Computed values

Within r²SCAN+rVV10, the reaction C2H3O2* → CH3* + CO2 at a full inhibitor layer of acetic acid (bound by AcOH + OH* → C2H3O2* + H2O; 3.8 per nm²) on disordered RuO2 layer on Ru(0001), with 3.8 OH per nm² (a model of ruthenium's native oxide) (1.57 nm² cell) (remark: a structure isn't fully relaxed; its electronic state is in doubt; one patch of a glass that a learned potential made) is found to have a transition-state distance of the cleaved C-C bond of 2.15 Å, a shorter of the two scissile oxygen–ruthenium bond distances at the transition state of 2.09 Å, an oxygen–ruthenium distance in the transition state for the longer of the two such bonds broken in the reaction of 3.59 Å, a lower bound on the saddle-point imaginary frequency of 444 1/cm and a ΔE_ZPE‡ of -0.08 eV.